Computed values

| Compound | Symmetry | Method | Result |
|---|---|---|---|
| La2InGa4Al3 | P-4m2 | r²SCAN | unit-cell parameter a 4.522 angstrom; c-axis length 10.49 angstrom |
| CaRuC | P4/nmm | SCAN | DOS near E$_F$ (about ±0.4 eV) 0.444 states/eV per atom |